DFT results

r2SCAN+rVV10 predicts that Pt2SnH2 in I4/mmm has a magnetization M of 0.0 Bohr magnetons per atom.